At the PBE level, AlH3 in R-3c (-2.4% biaxial strain in the (0001) plane, other dimensions held) (remark: doubtful) shows a hole mass (harmonic mean over directions) of 1.514 m_e and an energy relative to the unstrained cell of 1.745 meV/atom.

According to GW (G0W0@PBE), wurtzite SiC (+1.5% biaxial strain in the (0001) plane, other dimensions held) has a calculated band gap of 3.28 eV. In experiments on unstrained SiC (2H, P63mc), the band gap is 3.3 eV.

According to PET-MAD-S 1.6 (machine-learned potential), Hf₂Zr₃CN₄ in #166 (-0.5% biaxial strain in the (0001) plane) has an energy relative to the unstrained cell of 0.749 meV/atom and a mean in-plane stress, positive in tension of -1.988 GPa.

At the LDA level, ordered BaZr₀.₅Ti₀.₅O₃ in #225 (+3% uniaxial strain along [001]) shows a mean electron effective mass of 0.59 electron masses.

According to PBEsol, GaAlNAs in #26 (on the lattice of GaAlNP) has a mean distance to the nearest neighbour of 2.028 Å and a mean distance from the As site to its 4 nearest neighbours of 2.369 Å.

According to PBEsol, SnSiO₃ in #8 has a volume of 13.3 Å³ per atom.

At the LAK level, TaFePtNi in #99 (remark: doubtful: it includes the strain energy of another functional's geometry) shows a formation energy of -0.25 eV per atom.

At the HSE06 level, cubic perovskite CaSnO3 in Pm-3m shows a calculated smallest direct gap of 4.003 eV.

According to SCAN, LiBiO₃ in #161 (on the lattice of LiNbO3) has a calculated smallest direct gap of 1.521 eV. As measured, unstrained LiBiO3 (Pccn) has a band gap of 1.63 eV.

At the PBEsol level, VWCrN3 in P3m1 shows a density of states within about 0.2 eV of the Fermi level of 0.603 states/eV per atom.

According to PBE, InSc3O6 in R-3 (remark: without LO-TO splitting) has a highest zone-center phonon frequency of 639 cm⁻¹.

At the PBEsol level, a nanosheet of VSeTe (+1% uniaxial strain along a shortest lattice vector) (remark: doubtful: the gap is so narrow that the bands may be inverted) shows a hole mass (harmonic mean over directions) of 0.923 m_e.

At the r²SCAN+rVV10 level, AlBAs₂ in #187 shows a volume of 23.9 Å³ per atom.

At the PBE+D3(BJ) level, VS₂ in #74 shows a volume of 28.7 Å³ per atom.

According to PBE, ScPb₂TaO₆ in #25 (remark: doubtful) has a hole mass (harmonic mean over directions) of 0.576 m_e.

According to PET-OMat-S (machine-learned potential), ScBi₂FeO₆ in #146 (remark: not the ground state) has a lowest optical phonon at the zone centre (negative if imaginary) of 81.62 cm⁻¹.